Simulation summary

Within r2SCAN + T-matrix and Boltzmann transport, the point defect Pt_C in 4H-silicon carbide (polytype 4H, cubic (k) C site, charge state +2, N_def = 1E20 cm^-3, direction-averaged, carrier scattering of phonons omitted) (remark: this method missed its lab check on dopants that give free carriers; the defect's scattering is probably a little low) is found to have a k_L (T = 300 K, boundary scattering length 20 nm) of 23.7 W m-1 K-1, a k_L (T = 300 K, boundary scattering length 100 nm) of 48.4 W m-1 K-1 and a k_L (T = 300 K, boundary scattering length 1000 nm) of 74.4 W m-1 K-1.
the Σ9 (114)[1-10] symmetric tilt grain boundary in CsCl-type NiAl was studied in RPBE (remark: not checked against measurements), where its σ_GB (grain boundary energy) equals 0.906 J m-2.
Within harmonic transition-state theory on r2SCAN+rVV10//rev-vdW-DF2, the reaction SiN* → N* + Si* on Al/Co-terminated CoAl(110) (remark: the same calculation in rev-vdW-DF2 missed its lab check on barriers; the slab's lower magnetic state isn't used) is found to have a log10 of the forward rate coefficient in s⁻¹ at 200 °C of 5.4, a log10 of the forward rate coefficient in s⁻¹ at 300 °C of 6.7, a log10 of the forward rate coefficient in s⁻¹ at 400 °C of 7.6 and a log10 of the reverse rate constant in s⁻¹ at 300 °C, per site at unit coverages of 4.3.
the reaction Al(acac)Cl* → AlCl* + acac* on Al/Sc-terminated Al3Sc(111) (acac: acetylacetonate) was studied in rev-vdW-DF2 (remark: DFT didn't follow the whole path), where its stretched Al-O bond length in the TS geometry (bond breaking) equals 1.85 Å, its ν_imag of the transition state (magnitude, slab frozen) equals 112 cm-1, its net atomic Bader charges summed over the adsorbate in the transition state equals -2.14 e and its E_ZPE(TS) − E_ZPE(IS) equals -0.08 eV.
the surface step MoF5* + SiI3* → MoF4* + SiFI3* on the silicon-terminated (112) face of tetragonal MoSi2 was studied in r2SCAN+rVV10//rev-vdW-DF2 (remark: this method puts whole depositions too far uphill; an adsorbate has partly split), where its reaction energy E_rxn, non-interacting separate adsorbates equals -0.45 eV.
The band of the rock of CH3 bonded to C (mixed with the C-C stretch of CH3 bonded to C; the higher in wavenumber of 2 such; 2 modes per cell) at the reacting site after the step O-H* + O-Hf(NEtMe)3* → (O)2Hf(NEtMe)2* + HNEtMe (earlier: Hf(NEtMe)4 binds at O-H and loses NEtMe as HNEtMe) on amorphous SiO2 with 4.1 OH per nm² (1.5 nm² cell) was studied in PBEsol (remark: not checked against measurements; one small patch, and a learned potential made the glass; the product may have lower forms; rough, from few k-points), where its IR intensity per cell summed over both in-plane directions equals 4.0 km/mol.
Within B3LYP-D4/C-PCM with no outer waters, [MoOF4(OH)]⁻(aq) (octahedral, S = 0) is found to have a r(O–H) for the most positive H of 0.975 Å, a zero-point energy of 64.4 kJ/mol and a number of atoms coordinated to Mo of 6.
Within ωB97M-V//r2SCAN+rVV10, HCl adsorbed on GaAs(100)-(2×2), ending in As-S pairs (non-dissociative adsorption, θ = 0.78 nm⁻²) (remark: not checked against measurements) is found to have an adsorption energy, negative when adsorption is favourable of -0.35 eV.